DFT results

| formula | space group | case | method | remark | IP [eV] | lab value |
|---|---|---|---|---|---|---|
| Sb₂Se₂Te | R3m | 2D sheet, 3 monolayers | PBE+D3(BJ) | doubtful | 4.3 | - |
| Bi2Te3 | R-3m | sheet, 1 layer | HSE06 | - | 5.7 | Bi2Te3 (R-3m): ionisation energy = 5.3 eV (photoemission threshold) |
| α-NaS | - | (101̄0) surface, 4.4 Å thick | PBE | - | 3.3 | - |
| Al2NP | P3m1 | (11-20) surface, 5.2 Å film | HSE06 | - | 5.9 | - |
| ZnCd₂S₂Se | P3m1 | (112̄0) surface, 4.1 Å thick | PBE | - | 6.0 | - |
| 2H-PbI2 | P-3m1 | sheet, 3 layers | rVV10 | - | 6.2 | - |
| clinopyroxene MgGeO₃ | - | (001) surface, 10.2 Å thick | PBE | - | 6.3 | - |
| SnS₂ | I4̄2d | (110) surface, 9.7 Å thick | WC | - | 6.3 | SnS2 (P-3m1): ionisation energy = 6.54 eV |
| GaInSb₂ | P3m1 | (112̄0) surface, 6.8 Å thick | PBEsol+D3 | - | 4.8 | - |
| Ga₂PSb | - | (112̄0)-oriented slab, roughly 8 angstroms thick | PBE | - | 4.9 | - |
| GaInS₂ | R3m | 2D sheet, 3 monolayers | PBE+D3(BJ) | doubtful | 6.3 | - |
| InP | - | (110) surface, 6.3 Å thick | PBE+D3 | - | 5.2 | ionisation energy = 5.69 eV ((110) face, photothreshold) |
| H₂Al₂SO₃ | - | 2D sheet | PBE | doubtful | 2.9 | - |
| SnGeS2 | Cm | (010) surface, 7.7 Å film | WC | - | 4.5 | - |
| Hg3SeTe2 | P3m1 | (11-20) surface, 9.1 Å film | PBE | - | 4.9 | - |
| rocksalt AgCl | - | (001) surface, 5.5 Å thick | LDA | - | 6.1 | AgCl (Fm-3m): ionisation energy = 6 eV (photoemission threshold) |